r²SCAN run on MgO(100) after 11.4 per nm² O-to-2 F replacements on the bare surface, recoil ejection of MgF from the surface, collective kick of the MgF unit (shared ligands in) along the surface normal, outward, 4 Mg–F and 1 F–Mg bonds to the surface, Mg at −0.45 Å relative to the highest atom, 1.41 nm² cell, 0 K finished: mean Bader charge ⟨q_Mg⟩ of its bonding partners before the recoil = 1.70 e